Simulation summary

[r²SCAN ΔSCF on r²SCAN+rVV10 geometries] hydroxylated bixbyite In2O3(111) surface with 3.4 bridging OH groups per nm², surface In atom (bonded to 5 O, and to O of the adsorbate; 1.2 Å below the adsorbate-free surface's top heavy atom; In-O 2.09 to 2.48 Å, In-adsorbate O 2.12 Å) beside intact adsorbed HCOOH, adsorbed at an areal density of 0.56/nm² (remark: its calibration, in a metal, may not carry over; at best metastable, as a reacted form is lower): In 3d5/2 BE (vs. E_vac of the adsorbate-free surface, one-point calibration to experiment) = 448.77 eV